Simulation summary

When Li4SrP2 (space group R-3m) is calculated with r²SCAN, the magnetization M is 0.0 μB/atom.
We ran r²SCAN on Ti2FeOs (space group Fm-3m, no. 225) and found that its formation energy from the elements is -0.5 eV per atom.
When TlBiS2 (space group P-6m2) is calculated with optB86b-vdW, the density is 7.32 g cm⁻³.
We ran PBEsol, at 300 K with vibrations on TiRh9 (space group P4/m) and found that its vibrationally corrected PBEsol equilibrium volume at room temperature is 13.72 Å^3/atom.